DFT results

With DFT (PBEsol), we obtain for WNbC (R3m, rhombohedral) (using the WMoC cell parameters) an average DOS within approximately ±0.2 eV of the Fermi level of 0.572 states/eV per atom, a mean magnitude of the group velocity on the Fermi surface of 5.491 10⁵ m/s, an orientationally averaged unscreened plasma frequency of 6.429 eV, a ħω_p,ab of 6.534 eV, a c-axis unscreened plasma energy of 6.212 eV and a ρ_0λ averaged over transport directions of 7.214 10⁻¹⁶ Ω m². With DFT-LDA, we obtain for an atomically thin sheet of HfSnS4 a calculated smallest direct gap of 0.763 eV. With GW (G0W0 from PBE), we obtain for beta-GaN a calculated E_gap of 2.75 eV. Experiment gives GaN (F-43m) a band gap of 3.27 eV (zinc-blende, approximate value). With r²SCAN+D3(BJ), we obtain for AsCl3 (P212121) (-2% uniaxial strain along [001]) a maximum first-shell bond length around chlorine of 2.198 Å and a mean lateral strain ε_lat of 0.559 %. Calculations on In2PSb (R3m) with PET-MAD-S 1.6 (machine-learned potential) yield an elastic constant C44 of 21.01 GPa, a ν_H of 0.305, a Vickers hardness predicted by an empirical model of 3.487 GPa, a v_L (polycrystal) of 3.950 km/s, a polycrystalline shear wave velocity of 2.093 km/s and an elastic Debye temperature θ_D of 223.9 K. Calculations on Zr2Ti4NbN7 (R-3m, rhombohedral) with rSCAN yield a cell volume per atom of 10.4 Å3/atom. With r2SCAN meta-GGA, we obtain for simple cubic Ge (Pm-3m, cubic) a bulk elastic modulus of 81 GPa. In experiments on Ge (diamond, Fd-3m), the bulk modulus is 75 GPa (300 K). Calculations on SrH2GeO4 (I-42d, tetragonal) with vdW-DF-cx yield a directionally averaged hole effective mass (harmonic mean) of 2.774 m₀.